First-principles data

[RPA@r²SCAN] TiAgPtAl in I-4m2: heat of formation = -0.59 eV per atom